| crystal | symmetry | theory | N(E) within ~0.2 eV of EF [states/eV per atom] | mean Fermi speed [10⁵ m/s] | Hill shear modulus [GPa] | VRH-averaged elastic modulus E [GPa] | elastic constant C11 [GPa] | elastic constant C12 [GPa] |
|---|---|---|---|---|---|---|---|---|
| ZnPtCoTa | I4̄m2, no. 119 | DFT (PBEsol) | 0.409 | 2.444 | 70.51 | 192.4 | 265.2 | 231.1 |